First-principles data

Y3ZrN4 (space group Cmmm) by DFT-PBEsol => formation enthalpy -1.9 eV per atom
NaTlS (space group P3m1) by DFT-HSE06 => electron effective mass m* 0.24 m0
rhombohedral lutetium oxyfluoride (space group R-3m) by SevenNet-l3i5 (machine-learned potential) => largest normal-mode wavenumber at the simulation cell's Brillouin-zone center 580.5 cm^-1
hexagonal Mg2HgBN3 (space group P6_3/mmc) by DFT-PBEsol => volume per atom 14 Å³/atom
ZrIrP (space group F-43m) by DFT-PBEsol => Poisson's ratio from the Hill-averaged bulk and shear moduli 0.349, longitudinal acoustic velocity (polycrystalline average) 5.215 km s⁻¹, transverse sound velocity vt of the polycrystalline aggregate 2.510 km s⁻¹, ΘD (elastic) 321.9 K
tetragonal CaHN (space group I4mm) by DFT-PBEsol => largest normal-mode wavenumber at the simulation cell's Brillouin-zone center 3299 cm^-1
orthorhombic GaB3Sb3As (space group Pmm2) by PET-MAD-S 1.6 (machine-learned potential) => VRH shear modulus G 67.44 GPa, polycrystalline Young's modulus (Hill) 162.4 GPa, Poisson's ratio from the Hill-averaged bulk and shear moduli 0.204, Vickers hardness HV from an empirical formula 10.18 GPa, longitudinal acoustic velocity (polycrystalline average) 5.551 km s⁻¹, transverse sound velocity vt of the polycrystalline aggregate 3.385 km s⁻¹
monoclinic FrInS2 (space group C2/c) by DFT-r2SCAN => unit-cell edge length a 8.048 Å, unit-cell parameter b 12.38 Å, lattice parameter c 6.448 Å, theoretical density 4.589 g/cc, mean NN distance 2.794 Å, conventional-cell β 115.1 deg